crystal	symmetry	case	theory	calculated Eg (direct) [eV]
Li₂TaSbO₆	R3	+1.5% shear strain between [0001] and [11-20]	PBEsol	3.487
rubidium hexafluoroarsenate (RbAsF₆)	R3̄	at 6 GPa	HSE06@PBE	7.651
HfZr3S8	P-42m	at 3 GPa	RPBE	0.951
LuTa₃O₉	P2₁/m	-2.25% biaxial strain in the (100) plane	HSE06@PBE	5.563